Simulation summary

crystal & space group & system & functional & remark & result \\
\hline
WAlO4 & Cmmm & +3.6% biaxial strain in the (010) plane & DFT-r2SCAN & - & lowest optical phonon at the zone centre (negative if imaginary) -78.99 cm⁻¹ \\
Mg3SnSe4 & P4/mmm & - & DFT-HSE06 & - & energy of formation -1.08 eV per atom \\
SrPbF6 & Fm-3m & - & PET-MAD-S 1.6 (machine-learned potential) & - & bulk modulus 49 GPa \\
Hf1 Nb2 O4 & I41/amd, tetragonal & - & r2SCAN+D3(BJ) & doubtful: this method may have relaxed the cell to another structure than the given one & volume 11.0 Å³ per atom \\
Au4 Ga1 La2 Sn1 Zn2 & C222, orthorhombic & - & PBEsol+D3(BJ) & doubtful: it includes the strain energy of another functional's geometry & energy of formation -0.56 eV per atom \\
Al4PAs3 & R3m & +2% biaxial strain in the (0001) plane & DFT-HSE06 & - & computed smallest direct gap 2.492 eV \\
Ra1 Se2 Sr1 & R-3m, rhombohedral & - & PET-MAD-S 1.6 (machine-learned potential) & - & bulk modulus 38 GPa \\
I2 Se2 Ti1 & C2/m, monoclinic & - & rVV10 & - & lowest optical phonon at the zone centre (negative if imaginary) 47.65 cm⁻¹ \\